Simulation summary

PET-MAD-S 1.6 (machine-learned potential) gives Cs3H2F [Immm] a compression modulus of 12 GPa. PET-OMat-S (machine-learned potential) predicts that MgCu$_{3}$Ga$_{2}$ [P6$_{3}$/mmc, hexagonal] has a compression modulus of 89 GPa. PET-OMAD-S (machine-learned potential) gives Pd$_{2}$AuSi$_{4}$ [R-3m, rhombohedral] a compression modulus of 141 GPa. PET-OMAD-S (machine-learned potential) gives LaIn$_{2}$S$_{4}$ [Cmmm, orthorhombic] a compression modulus of 49 GPa. PET-MAD-S 1.6 (machine-learned potential) predicts that Sr$_{2}$CuGa [R3m, rhombohedral] has a compression modulus of 28 GPa. SevenNet-0+D3(BJ) (machine-learned potential) predicts that SrS2O6 [R3] has a compression modulus of 13 GPa. MACE-MPA-0 (machine-learned potential) predicts that CdSnTe$_{2}$ [P4/mmm, tetragonal] has a compression modulus of 39 GPa. PBEsol gives MgHfSb [P4/nmm] a compression modulus of 79 GPa. PBEsol predicts that ordered Ta$_{0.5}$Nb$_{1.5}$C [Pmc2$_{1}$, orthorhombic] has a compression modulus of 249 GPa. PBEsol gives ordered CoPTe$_{0.625}$Se$_{0.375}$ [P1, triclinic] a compression modulus of 140 GPa. PBEsol predicts that BaMg$_{2}$Au [R3m, rhombohedral] has a compression modulus of 32 GPa. PBEsol gives LiYPo$_{2}$ [R-3m, rhombohedral] a compression modulus of 33 GPa.